Computed values

* RuMo₄Ni (P3m1), at 2.5 GPa: DFT (r2SCAN) relative volume variation -0.945 %
* CH₃Cl₃Sn (Pnma), at 6 GPa: HSE06+D3(BJ) calculated bandgap 4.88 eV